Simulation summary

titanium disilicide, (001)-oriented slab, ≈7 Å thick, Si → Sn substitution at the outermost Si sites; PBE; DOS within ~0.2 eV of EF 0.655 states/eV per atom
ordered Al0.5Ga0.5P(001) slab (space group Pmmn, orthorhombic), 21.6 Å thick layer; LDA; DOS within ~0.2 eV of EF 0.396 states/eV per atom
TaPbS2 (space group P6_3/mmc, hexagonal); PBEsol (remark: doubtful); DOS within ~0.2 eV of EF 0.382 states/eV per atom
CrNbS2Se2 (space group P2/m, monoclinic); PBE; DOS within ~0.2 eV of EF 0.351 states/eV per atom; spin polarisation in the vicinity of the Fermi level 16.21 %; max. atomic spin moment ms 2.856 μ_B
rutile molybdenum(IV) oxide (space group P4_2/mnm, tetragonal); PBE; DOS within ~0.2 eV of EF 0.307 states/eV per atom; spin polarisation in the vicinity of the Fermi level 69.40 %; max. atomic spin moment ms 1.757 μ_B
NbWS4 (space group Pmma, orthorhombic), ultrathin sheet, 1-layer-thick film; optB88-vdW; DOS within ~0.2 eV of EF 0.490 states/eV per atom
TiAl (space group P-6m2), (11-20) surface, 8.6 Å film; LDA; DOS within ~0.2 eV of EF 0.972 states/eV per atom
Pd2Pt4Ge3 (space group Amm2, orthorhombic); AM05; DOS within ~0.2 eV of EF 0.205 states/eV per atom
ordered In0.5Al0.5Bi(11-20) slab (space group R-3m, rhombohedral), 8.5 Å thick layer; PBE; DOS within ~0.2 eV of EF 0.577 states/eV per atom
B27 titanium monosilicide(100) slab, 9.6 Å thick layer; PBEsol; DOS within ~0.2 eV of EF 0.526 states/eV per atom
Fe2AsCl (space group P4mm, tetragonal), ultrathin sheet, layer count 2; LDA; DOS within ~0.2 eV of EF 0.551 states/eV per atom; spin polarisation in the vicinity of the Fermi level 22.27 %; max. atomic spin moment ms 2.275 μ_B
TiPtSi2, (010)-oriented slab, ~11 Å thick, indexed on the ordered crystal's axes, outermost Si replaced by Ge; PBEsol; DOS within ~0.2 eV of EF 0.725 states/eV per atom
RuGe2, (111)-oriented slab, ≈14 Å thick, Ge → Ir substitution at the outermost Ge sites; r2SCAN; DOS within ~0.2 eV of EF 0.834 states/eV per atom
MoP2 (space group Cmc21), (010) surface, 11.1 Å film; PBEsol; DOS within ~0.2 eV of EF 0.260 states/eV per atom
MoC, (10-10) film, about 10 Å thick, with P for the outermost C; LDA; DOS within ~0.2 eV of EF 0.537 states/eV per atom
TaSTe (space group R3m, rhombohedral); LDA; DOS within ~0.2 eV of EF 0.717 states/eV per atom; Fermi-surface average of vF 3.958 10⁵ m/s
Ta2NbC3 (space group I4/mmm), (001) surface, 20.0 Å film; PBEsol; DOS within ~0.2 eV of EF 0.302 states/eV per atom
SrAu2(11-20) slab (space group P6/mmm, hexagonal), 9.6 Å thick layer; r2SCAN+rVV10; DOS within ~0.2 eV of EF 0.307 states/eV per atom
Ag3Sn(100) slab (space group Pmmn, orthorhombic), 9.6 Å thick layer; PW91; DOS within ~0.2 eV of EF 0.275 states/eV per atom
GeSe2 (space group P-3m1), sheet, 1 layer; LDA; DOS within ~0.2 eV of EF 0.348 states/eV per atom
Au3Cd2 (space group C2/m), (001) surface, 4.7 Å film; PBEsol (remark: doubtful); DOS within ~0.2 eV of EF 0.265 states/eV per atom
CsCl-type nickel monoaluminide(110) slab, 18.2 Å thick layer; PBEsol; DOS within ~0.2 eV of EF 0.452 states/eV per atom
rock-salt manganous sulfide(001) slab, 20.4 Å thick layer; PBE (remark: not the ground state); DOS within ~0.2 eV of EF 0.462 states/eV per atom; spin polarisation in the vicinity of the Fermi level -4.18 %; max. atomic spin moment ms 4.131 μ_B
LaMnRuSi2(100) slab (space group I-4m2, tetragonal), 8.1 Å thick layer; WC; DOS within ~0.2 eV of EF 0.625 states/eV per atom; spin polarisation in the vicinity of the Fermi level -0.87 %; max. atomic spin moment ms 3.223 μ_B
indium sesquitelluride (space group R-3m, rhombohedral), ultrathin sheet, layer count 3; r2SCAN+rVV10; DOS within ~0.2 eV of EF 0.244 states/eV per atom
Heusler MnCo2Si(110) slab, 7.8 Å thick layer; PBE; DOS within ~0.2 eV of EF 0.667 states/eV per atom; spin polarisation in the vicinity of the Fermi level 19.37 %; max. atomic spin moment ms 3.276 μ_B
WC-type niobium(III) nitride; optB88-vdW; DOS within ~0.2 eV of EF 0.114 states/eV per atom
ordered Sn0.25Ge0.75 (space group P3m1, trigonal); PBEsol; DOS within ~0.2 eV of EF 0.087 states/eV per atom
rock-salt titanium(IV) carbide; PBE; DOS within ~0.2 eV of EF 0.150 states/eV per atom; Fermi-surface average of vF 5.678 10⁵ m/s
Nb (space group Im-3m), (110) surface, 11.5 Å film; LDA; DOS within ~0.2 eV of EF 1.319 states/eV per atom
TiNiSi2, (100)-oriented slab, ~8 Å thick, indexed on the ordered crystal's axes, outermost Ti replaced by Hf; rSCAN; DOS within ~0.2 eV of EF 0.363 states/eV per atom
V2CO (space group R-3m), (11-20) surface, 5.9 Å film; PBE; DOS within ~0.2 eV of EF 0.688 states/eV per atom